Compound & Symmetry & System & measured & Theory & Result \\
\hline
HfGeO$_{4}$ (hafnium germanate) & P2/c, monoclinic & - & - & WC & calculated energy band gap 3.32 eV \\
SO6I2 & C2/c & - & - & PBE+D3(BJ) & volume 16.5 Å³ per atom \\
Li (lithium metal) & Im$\bar{3}$m, cubic & (110) face, 7.3 Å film & Li (bcc, Im-3m): work function 2.93 eV (298 K) & DFT (r2SCAN) & E$_{vac}$ − E$_{F}$ 3.32 eV \\
Zr$_{3}$VC$_{4}$ & Pm$\bar{3}$m, cubic & - & - & DFT (r2SCAN) & lattice parameter a 4.597 Å \\